Computed values

Zn diffusion along the Σ5 (210)[001] symmetric tilt grain boundary in fcc Ir | RPBE (remark: the same calculation in r2SCAN missed its lab check) | segregation energy referenced to the solute's lowest-energy site in bulk Ir (negative values favor segregation): -0.31 eV